crystal  symmetry  system  functional  remark  result
beta-sodium bisulfate  -  conduction electrons  HSE06 + SOC  -  largest ratio of power factor to scattering time at 300 K 3.1 ×10¹⁰ W/(m K² s); largest ratio of power factor to scattering time at 600 K 8.5 ×10¹⁰ W/(m K² s); largest ratio of power factor to scattering time at 900 K 16 ×10¹⁰ W/(m K² s)
tetragonal silver copper indium telluride AgCuIn<sub>2</sub>Te<sub>4</sub>  I-4  electron carriers  HSE06 + SOC  -  peak thermoelectric power factor per relaxation time at 300 K for a thermopower magnitude of 100 μV/K or more 1.0 ×10¹⁰ W/(m K² s); peak thermoelectric power factor per relaxation time at 600 K for a thermopower magnitude of 100 μV/K or more 2.9 ×10¹⁰ W/(m K² s)
NaBaScSi2O7  P21/m  holes  HSE06 + SOC  -  largest ratio of power factor to scattering time at 300 K 12 ×10¹⁰ W/(m K² s); largest ratio of power factor to scattering time at 600 K 20 ×10¹⁰ W/(m K² s); largest ratio of power factor to scattering time at 900 K 23 ×10¹⁰ W/(m K² s)
Cu2HgSiSe3S  Cm  electrons  r²SCAN + SOC  The undoped crystal's own electrons and holes change the coefficient by 10 μV/K or more up to 10¹⁸ per cm³ at 600 K and up to 10¹⁹ at 900 K, and the second set's often at heavier doping and lower temperature too. Those values hang on the gap, and on giving electrons and holes the same relaxation time. r2SCAN usually makes a gap too narrow. HSE06 gives these bands a gap of 1.05 eV  peak thermoelectric power factor per relaxation time at 300 K for a thermopower magnitude of 100 μV/K or more 1.2 ×10¹⁰ W/(m K² s); peak thermoelectric power factor per relaxation time at 600 K for a thermopower magnitude of 100 μV/K or more 9.9 ×10¹⁰ W/(m K² s)
lanthanum dititanate pyrochlore  -  positive charge carriers (holes)  HSE06 + SOC  -  largest ratio of power factor to scattering time at 300 K 29 ×10¹⁰ W/(m K² s); largest ratio of power factor to scattering time at 600 K 42 ×10¹⁰ W/(m K² s); largest ratio of power factor to scattering time at 900 K 42 ×10¹⁰ W/(m K² s)
B8 magnesium telluride  -  positive charge carriers (holes)  HSE06 + SOC  -  peak thermoelectric power factor per relaxation time at 300 K for a thermopower magnitude of 100 μV/K or more 5.2 ×10¹⁰ W/(m K² s)
CuPt-ordered In2AsP  R3m  holes  r²SCAN + SOC  The undoped crystal's own electrons and holes change the coefficient by 10 μV/K or more up to 10¹⁸ per cm³ at 600 K and up to 10¹⁹ at 900 K, and the second set's often at heavier doping and lower temperature too. Those values, of which some even have their sign reversed, hang on the gap, and on giving electrons and holes the same relaxation time. r2SCAN usually makes a gap too narrow. HSE06 gives these bands a gap of 0.74 eV  peak thermoelectric power factor per relaxation time at 300 K for a thermopower magnitude of 100 μV/K or more 6.3 ×10¹⁰ W/(m K² s); peak thermoelectric power factor per relaxation time at 600 K for a thermopower magnitude of 100 μV/K or more 29 ×10¹⁰ W/(m K² s)
CuSiAsS  R3m  conduction electrons  HSE06 + SOC  -  peak thermoelectric power factor per relaxation time at 600 K for a thermopower magnitude of 100 μV/K or more 49 ×10¹⁰ W/(m K² s)